TaAs₂, film with its surfaces parallel to the (101) planes, ≈10-Å-thick layer / DFT-HSE06 / near-Fermi-level density of states (DOS, window half-width ≈ 0.2 eV) 0.334 states/eV per atom
Al₄CuNi₂Pt (space group P4mm) / DFT-PBEsol / near-Fermi-level density of states (DOS, window half-width ≈ 0.2 eV) 0.320 states/eV per atom / shear modulus (VRH average) 58.90 GPa / Young's modulus E in the Hill approximation 158.1 GPa / C11 198.9 GPa / C12 142.4 GPa / C13 155.3 GPa
Al₂LaC₂ (space group P3̄m1), (101̄1) face, d_slab = 5.5 Å / DFT-r2SCAN / near-Fermi-level density of states (DOS, window half-width ≈ 0.2 eV) 0.413 states/eV per atom
Y2CuGa (space group Fm-3m), (110) surface, 9.9 Å film / mBEEF (remark: doubtful) / near-Fermi-level density of states (DOS, window half-width ≈ 0.2 eV) 0.686 states/eV per atom
IrRhAl2 (space group Fm-3m), (110) surface, 8.4 Å film / DFT-HSE06 / near-Fermi-level density of states (DOS, window half-width ≈ 0.2 eV) 0.338 states/eV per atom
CrTa₅ (space group Cmmm), (100) face, d_slab = 9.2 Å / HISS+SOC / near-Fermi-level density of states (DOS, window half-width ≈ 0.2 eV) 0.849 states/eV per atom
Bi₂AsTe (space group R3̄m) / DFT-HSE06 (remark: doubtful) / near-Fermi-level density of states (DOS, window half-width ≈ 0.2 eV) 0.567 states/eV per atom / average v_F 9.899 10⁵ m/s
NiPt₄Co₃ (space group I4/mmm), (100) face, d_slab = 7.5 Å / DFT-r2SCAN / near-Fermi-level density of states (DOS, window half-width ≈ 0.2 eV) 0.903 states/eV per atom / spin polarization near the Fermi level -51.45 % / maximum atom-resolved spin moment 2.255 Bohr magnetons
Bi₂Fe (space group I4/mcm) / DFT-HSE06 / near-Fermi-level density of states (DOS, window half-width ≈ 0.2 eV) 0.415 states/eV per atom / spin polarization near the Fermi level -17.01 % / maximum atom-resolved spin moment 3.074 Bohr magnetons
ZnRh₂Mo (space group P4/mmm), (110) face, d_slab = 7.9 Å / DFT (LDA) / near-Fermi-level density of states (DOS, window half-width ≈ 0.2 eV) 0.779 states/eV per atom
RhRu₄Sc₅ (space group P4/mmm) / DFT-PBEsol / near-Fermi-level density of states (DOS, window half-width ≈ 0.2 eV) 0.788 states/eV per atom
MgPdGa (space group Pnma), (100) surface, 5.8 Å film / HSEsol / near-Fermi-level density of states (DOS, window half-width ≈ 0.2 eV) 0.391 states/eV per atom
RuSrPF (space group P4/nmm), (100) face, d_slab = 10.0 Å / DFT-r2SCAN / near-Fermi-level density of states (DOS, window half-width ≈ 0.2 eV) 0.240 states/eV per atom
RuNi4Al5 (space group P4/mmm), (110) surface, 4.1 Å film / DFT-r2SCAN / near-Fermi-level density of states (DOS, window half-width ≈ 0.2 eV) 0.598 states/eV per atom
MoVTaC₂ (space group R3m) / N12 / near-Fermi-level density of states (DOS, window half-width ≈ 0.2 eV) 0.672 states/eV per atom
Hf₄C₃N (space group P4/mmm), (110) face, d_slab = 11.4 Å / SOGGA / near-Fermi-level density of states (DOS, window half-width ≈ 0.2 eV) 0.161 states/eV per atom